First-principles data

According to r2SCAN, Ag2Zr(SeO3)2F2 (#64) has a nearest neighbours (Se–O) of 1.68 Å, a nearest neighbours (Zr–O) of 2.14 Å, a nearest neighbours (Zr–F) of 2.18 Å and a nearest neighbours (Ag–O) of 2.35 Å.
At the r2SCAN level, intermetallic Mg2NiAl3 (#194) shows a nearest neighbours (Ni–Al) of 2.52 Å and a nearest neighbours (Mg–Al) of 2.95 Å.
According to r2SCAN, lanthanum platinum chromium oxide (LaPtCrO6) (#163) has a nearest neighbours (Cr–O) of 1.88 Å, a nearest neighbours (Pt–O) of 1.98 Å and a nearest neighbours (La–O) of 2.45 Å.
At the r2SCAN level, magnesium zirconium ruthenium boride (MgZr2Ru5B2) (#127) shows a nearest neighbours (Ru–B) of 2.19 Å, a nearest neighbours (Zr–B) of 2.64 Å and a nearest neighbours (Mg–Ru) of 2.66 Å.
According to r2SCAN, intermetallic BaMgGa3 (#63) has a nearest neighbours (Ga–Ga) of 2.50 Å, a nearest neighbours (Mg–Ga) of 2.72 Å and a nearest neighbours (Ba–Ga) of 3.46 Å.
At the r2SCAN level, intermetallic La2Zn2In3 (#63) shows a nearest neighbours (Zn–In) of 2.66 Å and a nearest neighbours (La–In) of 3.32 Å.
According to r2SCAN, intermetallic Ba2Sr3Ca7 (#10) has a nearest neighbours (Ca–Ca) of 3.81 Å, a nearest neighbours (Ba–Ca) of 3.84 Å, a nearest neighbours (Sr–Ca) of 3.84 Å and a nearest neighbours (Sr–Sr) of 4.12 Å.
At the r2SCAN level, yttrium nickel germanide (Y5Ni2Ge) (#140) shows a nearest neighbours (Ni–Ni) of 2.69 Å, a nearest neighbours (Y–Ni) of 2.86 Å and a nearest neighbours (Y–Ge) of 3.17 Å.